Sr3BiO6 (R-3), +1% strain applied along the [0001] axis | MACE-MPA-0 (machine-learned potential) | total energy per atom referenced to zero strain: 0.453 meV atom⁻¹ | stress along the uniaxial loading direction (positive for tension): 0.862 GPa
ZrO2 (Pca21), +1.5% shear strain between [010] and [100] | PET-MAD-S 1.6 (machine-learned potential) | total energy per atom referenced to zero strain: 0.970 meV atom⁻¹ | stress in shear: 1.821 GPa
NaLiB2C2 (P-6m2), +3% strain applied along the [0001] axis | r2SCAN meta-GGA (remark: doubtful) | total energy per atom referenced to zero strain: 4.840 meV atom⁻¹
CrPt5 (P4/mmm), -0.5% biaxial strain in the (001) plane | DFT (PBEsol) | total energy per atom referenced to zero strain: 0.847 meV atom⁻¹ | average in-plane normal stress (+ tensile, − compressive): -2.118 GPa